DFT results

Compound  Symmetry  Case  Functional  Ionization energy [eV]
SnSSe  P2/m  sheet, 2 layers  LDA  6.29
SiGe3H  -  sheet, with Br for the outermost H  PBEsol  5.31
SnSiC2  P3m1  (11-20)-oriented surface, 5.0 Å thick film  PBE  4.80
SrGaSiH  P3m1  (11-20) surface, 4.2 Å film  r²SCAN  3.92